Computed values

formula, system, functional, remark, result
surface reaction C₂H₄(ads) + O(ads) → CH₂CH(ads) + OH(ads) on Pt(111), -, r2SCAN+rVV10//rev-vdW-DF2, not checked against measurements, energy of reaction with all species adsorbed separately 0.07 eV
the reaction Ni(tmeda)Cl2* + Al(N(CH3)2)2* → Ni(tmeda)Cl* + Al(N(CH3)2)2Cl* on Al/Ni-terminated NiAl(110), tmeda: tetramethylethylenediamine, RPBE//rev-vdW-DF2, this method puts whole depositions too far uphill, energy of reaction with all species adsorbed separately -1.33 eV
reaction Co(CH3CH(CH3)NCHCNCH(CH3)CH3)(iPr-dad)* → Co(iPr-dad)* + CH3CH(CH3)NCHCNCH(CH3)CH3* on Co/Si-terminated CoSi(100), "iPr-dad: 1,4-diisopropyl-1,4-diazabutadiene", rev-vdW-DF2, this method puts whole depositions too far uphill, energy of reaction with all species adsorbed separately -0.68 eV
reaction Ru(chd)* + O* → Ru* + cyclo[CH(O)CH2CH2CHCHCH]* on Ru(10-11), "chd: 1,3-cyclohexadiene", rev-vdW-DF2, this method puts whole depositions too far uphill, energy of reaction with all species adsorbed separately 0.81 eV
reaction Ti(CH3NCH2)(N(CH3)2)3* → Ti(N(CH3)2)3* + CH3NCH2* on Si-terminated C49-TiSi2(021) (axes a < c < b), -, RPBE//rev-vdW-DF2, this method puts whole depositions too far uphill, energy of reaction with all species adsorbed separately -0.25 eV
"hydroxylated monoclinic ZrO2(-111), with 4.5 bridging OH per nm², carrying the product of Mo(CO)6 → Mo(CO)5* + CO", "reaction Mo(CO)5* + H2 → Mo(CO)4(H2)* + CO, in-plane cell area 1.33 nm²", rev-vdW-DF2//r2SCAN+rVV10, not checked against measurements, "ΔE_rxn (separated reactants → adsorbed products) 0.94 eV; reaction energy including product desorption, relative to the separated reactants 1.10 eV; E_des of the gaseous product 0.16 eV"
amorphous HfO₂ film surface with an areal OH density of 6.7/nm², "reaction O-H* + HfCp(NMe2)3 → O-Hf(C5H5)(NMe2)2* + HNMe2 (HfCp(NMe2)3 = (cyclopentadienyl)tris(dimethylamido)hafnium) at a full inhibitor layer of ethanol (bound by EtOH + OH* → C2H5O* + H2O; 5.9 per nm²), in-plane cell area 1.19 nm²", ωB97M-V//r2SCAN+rVV10, "not checked against measurements; a surface atom is drawn up, over an unknown barrier; one patch of a glass that a learned potential made", "ΔE_rxn (separated reactants → adsorbed products) 0.80 eV; reaction energy including product desorption, relative to the separated reactants 0.51 eV"
the reaction CH2CHCC* → CHCHCC* + H* on Mo/N-terminated β-Mo2N(001), -, rev-vdW-DF2, not checked against measurements; the program warned about an electronic state, energy of reaction with all species adsorbed separately 0.01 eV
reaction WH2Cp2* → WHCp2* + H* on W(110), -, RPBE//rev-vdW-DF2, this method puts whole depositions too far uphill, energy of reaction with all species adsorbed separately -0.23 eV
surface reaction C₂H₄_ads → CH₂CH_ads + H_ads on single-crystal Rh(111), -, rev-vdW-DF2, not checked against measurements, energy of reaction with all species adsorbed separately -0.07 eV
"amorphous Si₂N₂O (1.7 NH₂/nm², 3.4 OH/nm², 3.4 NH/nm²)", "reaction N-H* + GeH4 → N-GeH3* + H2, in-plane cell area 1.18 nm²", rev-vdW-DF2//r2SCAN+rVV10, not checked against measurements; its edge-sharing tetrahedra may be unusually reactive; one patch of a glass that a learned potential made; the slab has a lower form, "ΔE_rxn (separated reactants → adsorbed products) 0.02 eV; reaction energy including product desorption, relative to the separated reactants 0.07 eV; E_des of the gaseous product 0.05 eV"
amorphous Al2O3 with 7.2 OH per nm², "reaction O-[C4H12NSi]* + Mo(NMe2)4 → O-Mo(NMe2)3* + [C4H12NSi]NMe2 (Mo(NMe2)4 = tetrakis(dimethylamido)molybdenum) at a full inhibitor layer of bis(dimethylamino)dimethylsilane (bound by SiMe2(NMe2)2 + H* → SiC4H12N* + C2H7N; 1.8 per nm²), 1.11 nm² cell", rev-vdW-DF2//r2SCAN+rVV10, not checked against measurements; its electronic state is in doubt; one patch of a glass that a learned potential made; the slab has a lower form, ΔE_rxn (separated reactants → adsorbed products) 1.55 eV
reaction H2* → 2 H* on Ni/Si-terminated NiSi(111) precovered with 5.2 H per nm², slab cell with a surface area of 1.16 nm², RPBE//rev-vdW-DF2, "not checked against measurements; the layer rearranges into a higher form than its reference, and a lower one may exist; the search may have missed a lower arrangement of the layer", energy of reaction with all species adsorbed separately 0.08 eV
elementary step HN(CH₃)₂* + * → CH₃NHCH₂* + H* on CoSi₂(111) with Si termination, -, rev-vdW-DF2, not checked against measurements, energy of reaction with all species adsorbed separately 0.40 eV
"*Si₃H₈ → *SiH₃SiH₂SiH₂ + *H on t-WSi₂(112) (tetragonal phase, Si-terminated)", -, RPBE//rev-vdW-DF2, not checked against measurements, energy of reaction with all species adsorbed separately -1.23 eV
dissociation step *Ti(NH₂)I₄ → *TiI₄ + *NH₂ on the (100) facet of TiN terminated by both N and Ti, -, RPBE//rev-vdW-DF2, "this method puts whole depositions too far uphill; an adsorbed state has a lower form, perhaps behind a barrier", energy of reaction with all species adsorbed separately 1.05 eV